Computed values

We ran r²SCAN on Mn on the Mo site at the coincidence interface between tetragonal MoSi2(110) and N-terminated TiN(111) (lowest-energy site, one solute atom per 0.71 nm², 4:9 surface unit cell match, twist angle 0.1°, TiN strain 0.9% and 0.6%) (remark: an idealized interface, with no sites tried inside the TiN) and found that its Voronoi volume of the Mn solute is 13.4 Å³.